DFT results

niobium nitride (NbN) [P-6m2], Cd in solid solution, rich limits set by the pure elements or spontaneous vacancies, ignoring other compounds / optB86b-vdW on r2SCAN geometries (remark: the same calculation in r2SCAN missed its lab check; a structure wasn't relaxed in its final electronic state; this route is in doubt) / equilibrium activation energy of diffusion by N vacancies, from its most stable site (Nb-rich): 8.61 eV / equilibrium activation energy of diffusion by N vacancies, from its most stable site (N-rich): 16.63 eV